orthorhombic ZnSiN2 in Pna21, (010) surface, 9.5 Å film by DFT (PBE) -> ionization potential (IP) 6.06 eV
Ni2SbTe2 in P6_3/mmc, 2D form, 1 ML by DFT-LDA -> electronic DOS in a window of about ±0.2 eV centered on the Fermi energy 0.468 states/eV per atom
HfZrTiN3(010) in Imm2, thickness t = 6.7 Å by DFT (PBEsol) -> vacuum work function 2.49 eV
KNa2AuO2 in Pnnm by DFT (PBE) -> enthalpy of formation -1.08 eV atom⁻¹
galena (PbS) in Fm-3m, (001) face, thickness t = 15.0 Å by DFT (r2SCAN) -> ionization potential (IP) 4.42 eV; vs expt.: PbS (Fm-3m): ionisation energy 5 eV (photoemission threshold)
HgBa2CuO4 in P4/mmm by WC -> electronic DOS in a window of about ±0.4 eV centered on the Fermi energy 0.100 states/eV per atom
delafossite CuInO2(10-10), thickness t = 6.8 Å by DFT (PBE) -> ⟨dNN⟩ 1.890 Å, film thickness measured between the outermost atomic centers 5.938 Å, minimum nearest-neighbour distance 1.726 Å
BeZn2SSe2(11-20) in P3m1, thickness t = 7.6 Å by PBEsol+D3(BJ) -> ionization potential (IP) 5.88 eV
CoNi2B3 in C2/m by DFT (PBEsol) -> electronic DOS in a window of about ±0.4 eV centered on the Fermi energy 0.386 states/eV per atom
RuCoGa2(110) in P4/mmm, thickness t = 8.2 Å by DFT (PBE) -> total density of states (TDOS) at EF 0.911 states/eV per atom
InGaP2 in R3m, Cd substituting for In (site 1 of 2), 1 in 8 by PW91 (remark: doubtful) -> cell spin magnetic moment 0.000 Bohr magnetons, largest single-site spin moment (m_max) 0.000 Bohr magnetons
YInCl2 in R3m, 2D form, 3-layer-thick film by DFT-LDA (remark: doubtful) -> vacuum work function 4.90 eV
Ni2TiO4 in Fd-3m by DFT (PBEsol) -> largest single-site spin moment (m_max) 1.497 Bohr magnetons
3R-CaSi2 in R-3m, (10-11) surface, 16.1 Å film by WC (remark: doubtful: it includes the strain energy of another functional's geometry) -> E_surf 1.02 J/m2
CaMgO4 in P2_1/c, neutral Ca(Mg), 24-atom supercell, referenced to the pure elements by PET-OMat-S (machine-learned potential) -> E_form -0.47 eV
ScLa2FeO6 in R-3 by DFT (PBEsol) (remark: not the ground state; doubtful) -> D_calc 6.310 g/cm^3, ⟨dNN⟩ 2.086 Å, unit-cell parameter a 5.661 Å, lattice parameter c 13.50 Å
TiTaAl2 in Pmmm by DFT (PBEsol) -> unit-cell parameter a 2.813 Å, unit cell dimension b 4.062 Å, lattice parameter c 5.614 Å, D_calc 7.321 g/cm^3, ⟨dNN⟩ 2.797 Å, minimum nearest-neighbour distance 2.788 Å
ordered InBr0.5Cl0.5 in Pm by revTPSS (remark: doubtful: it includes the strain energy of another functional's geometry) -> InBr–InCl mixing energy (Cmcm endmembers as reference) 6.872 meV per atom
GeSi2N4(010) in P2_1/m, thickness t = 7.5 Å by DFT (PBE) -> ionization potential (IP) 5.84 eV
Mg2GeSiN4 in Pc by DFT (PBEsol) -> volume 11.2 Å^3/atom
CdI2-type FeBr2 by DFT-LDA -> electronic DOS in a window of about ±0.2 eV centered on the Fermi energy 1.274 states/eV per atom, average Fermi velocity 0.813 10⁵ m/s, near-EF spin polarization -100 %, largest single-site spin moment (m_max) 3.327 Bohr magnetons; vs expt.: ordered moment 4.4 μB (hexagonal, for Fe, neutron diffraction)
CdO(110) in Fm-3m, thickness t = 10.1 Å by DFT (PBEsol) -> vacuum work function 5.03 eV
bcc Fe(111) in Im-3m, thickness t = 4.9 Å by DFT (PBE) -> net magnetization 2.70 μB per atom
ordered Na0.75Li0.25S(11-20) in P-6m2, thickness t = 10.8 Å by hybrid DFT (HSE06) -> calculated minimum direct band gap 2.323 eV
ordered AgI0.5Br0.5 in P4/mmm by GFN1-xTB (tight binding) -> highest zone-center phonon frequency of the computed cell 130.4 cm^-1, AgBr–AgI mixing energy (Fm-3m endmembers as reference) -8.585 meV per atom
CuPt-type GaAs0.5Sb0.5(11-20), thickness t = 4.2 Å by DFT (PBE) -> calculated minimum direct band gap 1.482 eV; vs expt.: bulk GaAs0.5Sb0.5 (alloy, F-43m): band gap 0.81 eV
MgPb(100) in Pmma, thickness t = 13.3 Å by DFT (PBEsol) (remark: doubtful: the k-mesh, or the interpolation on it, may be too coarse) -> electronic DOS in a window of about ±0.2 eV centered on the Fermi energy 0.412 states/eV per atom
HgZn5Te6 in Cm, (010) surface, 6.5 Å film by PBEsol+D3 -> E_vac − E_CBM 3.55 eV
TaNbAsP in Imm2 by DFT (PBEsol) -> electronic DOS in a window of about ±0.2 eV centered on the Fermi energy 0.172 states/eV per atom
SiP in C2/m, 2D form, 1 ML by rVV10 -> ionization potential (IP) 5.92 eV
ScAlN2 in P4/mmm by SevenNet-0 (machine-learned potential) -> highest zone-center phonon frequency of the computed cell 647.3 cm^-1, ScN–AlN mixing energy (Fm-3m endmembers as reference) 166.1 meV per atom
β-Sn3N4(0001) in P6_3/m, thickness t = 8.6 Å by DFT (PBEsol) (remark: doubtful: the gap is so narrow that the bands may be crossed or inverted) -> calculated band gap 0.05 eV; vs expt.: bulk Sn3N4 (γ, spinel, Fd-3m): band gap 1.55 eV